Calculated properties

With r²SCAN, we obtain for Ca5Cu2Cd (I4/mcm) a unscreened plasma energy of free electrons of 3.24 eV, a least unscreened plasma energy over polarisations of 2.97 eV, a lowest plasmon of 8.82 eV, a plasmonic quality −ε1/ε2 at 633 nm of 1.4, a sunlight absorbed by an opaque piece of 28 % and a daylight through a 10 nm film of 49 %.